MoO6TaV2 in R3, no. 146, -0.5% uniaxial strain along [0001]; DFT (PBE); net magnetization 0.31 μ_B/atom